Simulation summary

Ba4OF6 (P4_2/nmc, No. 137)
functional: r²SCAN
shortest Ba–O distance: 2.56 angstrom
shortest Ba–F distance: 2.62 angstrom

hexagonal Mn3Ga
functional: r²SCAN
shortest Mn–Ga distance: 2.71 angstrom
shortest Mn–Mn distance: 2.71 angstrom